{"compound": "orthorhombic Al3GaSb3As", "space_group": "#25", "method": "DFT-HSE06", "V/N [Å³ per atom]": 27.6}
{"compound": "orthorhombic Mo3Co", "space_group": "#71", "system": "+1% uniaxial strain along [001]", "method": "HISS", "V/N [Å³ per atom]": 14.7}
{"compound": "NaLa2TaS4O2", "space_group": "P1", "method": "MACE-MPA-0 (machine-learned potential)", "remark": "doubtful", "V/N [Å³ per atom]": 21.6}
{"compound": "cubic Tl2MgCa", "space_group": "#225", "method": "SevenNet-l3i5 (machine-learned potential)", "V/N [Å³ per atom]": 26.9}